First-principles data

r2SCAN predicts that Ac3 O4 (space group P-3m1) has a shear modulus G of 29 GPa and a Young's modulus of elasticity of 77 GPa.
r2SCAN gives ScHf2TaCo4Sb4 (space group P-42m) a shear modulus G of 90 GPa and a Young's modulus of elasticity of 224 GPa.
r2SCAN gives Ce3 K4 O9 (space group Cm) a shear modulus G of 29 GPa and a Young's modulus of elasticity of 75 GPa.
r2SCAN predicts that Cl4 K1 Pd4 Se2 (space group P-42m) has a shear modulus G of 9 GPa and a Young's modulus of elasticity of 24 GPa.